Simulation summary

According to LAK ΔSCF on r²SCAN geometries, a Zn atom (neighbours O at 1.95, 2.00 and 2.05 Å; H at 1.75 Å; nearest metal Ga at 2.94 Å; 1.75 Å from the defect) at an O vacancy holding one H (charge +1; as H on metal; the missing O was bonded to 3 In and 1 Zn; nearest metals Zn at 2.0 Å, In at 2.0 Å, In at 2.7 Å, In at 3.1 Å and Ga at 3.3 Å) in amorphous InGaZnO4 (cooled at 3 K/ps) (remark: not checked against measurements; a learned potential made the glass; without the cell's charged background, about 0.2 eV higher per unit of positive charge) has a core-level Zn 2p binding-energy shift (relative to its element's mean in the defect-free film) of 0.13 eV.